Calculated properties

SnPtCo2O4 (space group C2/m), +1.6% biaxial strain in the (001) plane by PBEsol => cell volume per atom 11.0 Å^3/atom
LiSbF4 (lithium tetrafluoroantimonate) (space group R-3m, rhombohedral) by PBE => mass per unit volume 4.194 g/cc, mean nearest-neighbor separation 2.192 Å, a 4.032 Å, cell parameter along the c axis 17.27 Å, mean distance d_avg of the 2 nearest atoms from the Sb site 2.137 Å
ordered InP0.75As0.25 (space group R-3m, rhombohedral), (10-10) biaxial strain, ε = -2.4% by PBEsol => cell volume per atom 20.4 Å^3/atom
ScAl3N4 (space group P3m1) by PBE => hole effective mass (harmonic mean over directions) 1.379 m_e
TiSiO4 (titanium orthosilicate) (space group Cmmm, orthorhombic), at a pressure of 5 GPa by GW (G0W0@PBE) => calculated smallest direct gap 2.898 eV
GaCrF5 (space group Immm, orthorhombic), (010) biaxial strain, ε = +3% by PBEsol (remark: doubtful) => strain energy 18.00 meV/atom
1T-RhTe2 (space group P-3m1) by LDA => DOS(E_F) 0.531 states/eV per atom, average Fermi velocity 6.652 10⁵ m/s
Zn4As2S (space group P4/mmm, tetragonal) by PBE => mass per unit volume 5.290 g/cc, mean nearest-neighbor separation 2.575 Å, a 5.203 Å, cell parameter along the c axis 5.142 Å, avg. 1NN shell distance (Zn site) 2.591 Å
MoTa2Si6 (space group I4/mmm, tetragonal) by SCAN => mean density of states in a window of roughly ±0.2 eV centred on E_F 0.217 states/eV per atom
InAl3O6 (space group R3), R3 order with 50% unlike pairs by MACE-MPA-0 (machine-learned potential) => cell volume per atom 9.7 Å^3/atom
TlFe3Te3 (space group P63/m, hexagonal) by r²SCAN => mean density of states in a window of roughly ±0.4 eV centred on E_F 0.644 states/eV per atom, spin polarisation in the vicinity of the Fermi level 3.80 %, largest on-site spin moment 2.463 Bohr magnetons
delta′-Al3Li (space group Pm-3m, cubic) by PBEsol => a 4.009 Å, mass per unit volume 2.264 g/cc, mean nearest-neighbor separation 2.835 Å, minimum distance from Li to its nearest neighbors 2.835 Å, d_max from Li to its first coordination shell 2.835 Å; vs experiment: a = 4.01 Å (δ' (L12))
Al4TeSe2S (space group P3m1), +1.5% biaxial strain in the (0001) plane by PBE+D2 => cell volume per atom 25.7 Å^3/atom
wurtzite InN (space group P63mc), -0.8% biaxial strain in the (0001) plane by PET-OMat-S (machine-learned potential) => strain energy 1.496 meV/atom, mean in-plane stress (negative in compression) -1.904 GPa
Pt2Cr3Re3 (space group Amm2, orthorhombic) by PET-OMat-S (machine-learned potential) (remark: without LO-TO splitting) => highest phonon wavenumber at q = 0 (without LO–TO splitting) 255 1/cm
Pb2SiGe3 (space group P3m1), on the lattice of Sn2SiGe3 by PBE => mean nearest-neighbor separation 2.540 Å, mean distance d_avg of the 4 nearest atoms from the Pb site 2.814 Å